DFT results

## La7Bi2SbN2 (I4/mmm, tetragonal), As replacing Bi (As_{Bi}), substitution level 1/4
DFT (r2SCAN) results
substitution energy: -0.25 eV

## CaSnO3 (R-3), Pt substituting for Sn, 1 in 8
hybrid DFT (HSE06) results
substitution energy: 3.52 eV

## Na5BrI4 (I4/mmm, tetragonal), Te replacing I (Te_{I}) (site 2 of 2), substitution level 1/12
SevenNet-0 (machine-learned potential) results
substitution energy: 1.75 eV

## Ca5Ir3O12 (P-62m), Ga substituting for Ca (6-fold site), 1 in 10
TM results
remark: doubtful: it includes the strain energy of another functional's geometry
substitution energy: 3.77 eV

## Ba2MgB2O6 (R-3m, rhombohedral), Se replacing O (Se_{O}), substitution level 1/24
PBEsol+D3(BJ) results
substitution energy: 5.14 eV

## Cd3HgZnS5 (P1, triclinic), Cu replacing Cd (Cu_{Cd}) (site 1 of 3), substitution level 1/9
DFT (r2SCAN) results
substitution energy: 1.64 eV

## Sc4AsSb3 (Cmmm, orthorhombic), Se replacing As (Se_{As}), substitution level 1/4
PET-OMat-S (machine-learned potential) results
substitution energy: -0.76 eV

## La2Ir2Ni (C2/m, monoclinic), Ag replacing Ir (Ag_{Ir}), substitution level 1/12
DFT (PBEsol) results
substitution energy: 0.92 eV